The reaction O-H* + Hf(OiPr)4 → O-Hf(OiPr)3* + iPrOH (Hf(OiPr)4 = tetraisopropoxohafnium) at a full inhibitor layer of (dimethylamino)trimethylsilane (bound by SiMe3(NMe2) + H* → SiC3H9* + C2H7N; 2.5 per nm²) on a-HfO<sub>2</sub> (6.7 OH/nm²) (1.19 nm² cell) was studied in HSE06-D3(BJ)//r²SCAN+rVV10 (remark: not checked against measurements; a surface atom is drawn up, over an unknown barrier; one patch of a glass that a learned potential made), where its reaction energy with the products still adsorbed, referenced to the separated reactants equals -0.42 eV and its reaction energy from the separated reactants to the separated products equals 0.17 eV.
The reaction GaMe3 → GaMe2* + Me* (GaMe3 = trimethylgallium) at a full inhibitor layer of aniline (bound by aniline → C6H6N* + ½ H2; 4.5 per nm²), less one molecule per cell, on clean (100) surface of TiN (1.78 nm² cell) was studied in r²SCAN+rVV10 (remark: not checked against measurements), where its reaction energy with the products still adsorbed, referenced to the separated reactants equals -0.52 eV.
The reaction O-[C3H9Si]* + Co(iPr-amd)2 → O-Co(iPr-amd)* + [C3H9Si]iPr-amd (Co(iPr-amd)2 = bis(N,N'-diisopropylacetamidinato)cobalt) at a full inhibitor layer of (dimethylamino)trimethylsilane (bound by SiMe3(NMe2) + H* → SiC3H9* + C2H7N; 2.8 per nm²) on a-SiO<sub>2</sub> (4.1 OH/nm²) (1.45 nm² cell) was studied in rev-vdW-DF2//r²SCAN+rVV10 (remark: not checked against measurements; its electronic state is in doubt; one patch of a glass that a learned potential made; the slab has a lower form), where its reaction energy from the separated reactants to the separated products equals 1.24 eV.
The reaction HfCl4 → HfCl3* + Cl* at a full inhibitor layer of benzoic acid (bound by PhCOOH → C7H5O2* + ½ H2; 5.4 per nm²), less one molecule per cell, on bare Cu(111) (1.48 nm² cell) was studied in rev-vdW-DF2//r²SCAN+rVV10 (remark: not checked against measurements; the inhibitors move aside, over an unknown barrier), where its reaction energy with the products still adsorbed, referenced to the separated reactants equals 0.14 eV.